formula, symmetry, case, theory, remark, result
Al4BAs5, "R3m, #160", -, PBEsol, without LO-TO splitting, maximum zone-center phonon frequency (no LO-TO splitting) 624 1/cm
Pb2Cd2S3Se, "R-3m, #166", +3.6% shear strain between [1-100] and [0001], HSE06, -, calculated band gap 1.17 eV